Simulation summary

- cubic Ca₄GeBr₄ in P-43m: r2SCAN meta-GGA (remark: doubtful: it includes the strain energy of another functional's geometry) formation energy per atom -1.6 eV per atom
- orthorhombic TiSiO₄ in Cmmm, +1.5% biaxial strain in the (010) plane: DFT-LDA directionally averaged hole effective mass (harmonic mean) 1.812 m₀
- trigonal In₃Ti₂AlO₉ in P-3m1: AM05 electronic density of states near the Fermi level (within about 0.4 eV) 0.174 states/eV per atom
- BaHfSb2 in I4/mmm: GGA-PBEsol formation energy per atom -0.6 eV per atom
- tetragonal Pb₃ZrTi₂O₉ in P4mm, -1.5% biaxial strain in the (001) plane: SevenNet-l3i5 (machine-learned potential) (remark: doubtful: it relaxed to a cell whose proportions differ from the given one's by over 8%) E_strain 2.377 meV/atom, ⟨σ_∥⟩ (tension positive) -1.822 GPa
- dolomite CaMgC₂O₆: PBE0@PBE calculated smallest valence-to-conduction band gap at the same k-point 8.532 eV
- orthorhombic Ca₃Os₂MnO₉ in Cmcm: PBE+U net magnetization 0.0 Bohr magnetons per atom
- rhombohedral In₃GaO₆ in R3: GGA-PBE volume per atom 12 A^3/atom
- Cs2YAgCl6 in Fm-3m, -2% biaxial strain in the (001) plane: PET-OMAD-S (machine-learned potential) E_strain 3.880 meV/atom, ⟨σ_∥⟩ (tension positive) -1.119 GPa
- Pt4GeSi3 in Pmc21: SevenNet-0 (machine-learned potential) formation energy per atom -0.6 eV per atom
- Nb2V2CN3 in Cm, -3% uniaxial strain along [001], other dimensions held: GGA-PBE average nearest-neighbor distance 2.038 Å, minimum first-shell distance around Nb 2.041 Å, distance from Nb to its farthest first-shell neighbor 2.213 Å
- tetragonal GeWO₅ in I4mm, at 2 GPa: GGA-PBE (remark: doubtful) directionally averaged hole effective mass (harmonic mean) 1.466 m₀
- trigonal PbZnSeTe in P3m1: PET-OMAD-S (machine-learned potential) stiffness matrix element C11 57.13 GPa, stiffness matrix element C12 22.01 GPa, stiffness matrix element C13 14.09 GPa, stiffness matrix element C33 43.03 GPa, stiffness matrix element C44 -12.03 GPa
- Sb4Al2P3As3 in P3m1, at 1 GPa: r²SCAN0 calculated band-gap energy 0.0 eV
- tetragonal Fe₂PtNi₉ in P4/mmm, +4.5% biaxial strain in the (100) plane: revTPSS electronic density of states near the Fermi level (within about 0.4 eV) 1.022 states/eV per atom, spin polarization around the Fermi energy -55.25 %, largest atomic spin magnetic moment 2.918 μ_B
- ScGaN2 in P-3m1: HSE06 hybrid DFT calculated smallest valence-to-conduction band gap at the same k-point 2.077 eV
- rhombohedral HgMnS₂ in R3m: DFT-LDA (remark: not the ground state; doubtful) electronic density of states near the Fermi level (within about 0.2 eV) 0.071 states/eV per atom, spin polarization around the Fermi energy -3.35 %
- zinc-blende AlP: GGA-PBEsol ε_∞ (isotropic average) 8.326, long-wavelength index of refraction (isotropic average) 2.885, birefringence (n_e − n_o) 0.000; vs measured: electronic permittivity 7.5 (sphalerite, derived from refractive index measurements), refractive index 2.85 (at 630 nm)
- ZrTa4C5 in C2/m, +2.4% biaxial strain in the (001) plane, other dimensions held: GGA-PBE average nearest-neighbor distance 2.253 Å, minimum first-shell distance around Zr 2.313 Å, distance from Zr to its farthest first-shell neighbor 2.360 Å
- TiSiC2 in R3m, +1.5% biaxial strain in the (0001) plane, other dimensions held: PET-OMat-S+D3(BJ) (machine-learned potential) (remark: without LO-TO splitting) highest Γ-point phonon frequency 733 cm^-1
- In₃Al₂GaSe₆, 2D form, on the lattice of In3Al2GaS6: DFT-LDA calculated smallest valence-to-conduction band gap at the same k-point 1.367 eV
- tetragonal KNbO₃ in P4mm: optB88-vdW energy per atom referenced to the Pm-3m structure -4.26 meV/atom
- cubic HfNF in F-43m: PBE+U shear modulus (VRH average) 93.88 GPa, isotropic Young's modulus in the Voigt–Reuss–Hill (VRH) scheme 249.2 GPa, stiffness matrix element C11 474.0 GPa, stiffness matrix element C12 123.3 GPa, stiffness matrix element C44 60.12 GPa
- orthorhombic YS₂VO₈ in Aem2: PBE+U largest atomic spin magnetic moment 0.000 μ_B
- monoclinic Cs₂HgCl₄ in P2₁, +1.6% biaxial strain in the (010) plane: GLLB-SC CBM effective mass 0.97 m₀
- orthorhombic InGaNSb in Pmm2: rev-vdW-DF2 electronic density of states near the Fermi level (within about 0.2 eV) 0.308 states/eV per atom, mean magnitude of the group velocity on the Fermi surface 7.050 10⁵ m/s
- FeTe, sheet, on the lattice of FeSe: WC electron work function 4.4 eV
- TaNb2P3 in C2/m: PET-OMat-S (machine-learned potential) lowest q = 0 optical phonon frequency ν_opt (minus sign if imaginary) 73.09 cm^-1
- tetragonal CeRuPO in P4/nmm, at 10 GPa: GGA-PBE (remark: doubtful: the run may have ended in a false, metastable or unconverged electronic or spin state) largest atomic spin magnetic moment 0.000 μ_B
- tetragonal TaVO₅ in I4mm, at 4 GPa: GGA-PBEsol unit cell dimension a 5.074 Å, c 8.987 Å, density 4.476 g/cm^3, average nearest-neighbor distance 1.782 Å
- tetragonal Ti₂PdZn in P4/mmm, +2% biaxial strain in the (001) plane: GGA-PBE electronic density of states near the Fermi level (within about 0.2 eV) 1.138 states/eV per atom, mean magnitude of the group velocity on the Fermi surface 2.665 10⁵ m/s, ⟨σ_∥⟩ (tension positive) 1.557 GPa
- triclinic CsSrBr₃ in P1, at 2 GPa: GGA-PBE distance from Sr to its farthest first-shell neighbor 2.919 Å, relative volume variation -9.106 %